TaTi [Pmmn, No. 59] was studied in r²SCAN, where its density of states within about 0.4 eV of the Fermi energy equals 1.090 states/eV per atom.